| compound | case | method | remark | out-of-plane IR intensity per cell [km/mol] |
|---|---|---|---|---|
| α-cristobalite SiO2(101) surface with 4.9 single silanol groups per nm² | band of the Si-O stretch of O bonded to Mg and Si (the higher in wavenumber of 2 such; one mode per cell) at the reacting site before the step Mg-O-H* + Hf(NMe2)4 → Mg-O-Hf(NMe2)3* + HNMe2 (earlier: MgCp2 binds at O-H and loses Cp as CpH, then H2O replaces the grafted group's Cp with OH, releasing CpH), supercell cross-section 1.6 nm² | rev-vdW-DF2 | not checked against measurements; other bonds also changed, which the equation doesn't show | 210 |
| Si(100)-(2×1)-H phase with all dimers doubly occupied as H–Si–Si–H | band of the Si-H stretch of SiH bonded to three Si (the lower in wavenumber of 2 such; one mode per cell) at the reacting site after the step Si-H* + Hf(NEt2)4 → Si-Hf(NEt2)3* + HNEt2, supercell cross-section 1.2 nm² | r2SCAN+rVV10 | not checked against measurements; the product may have lower forms | 13 |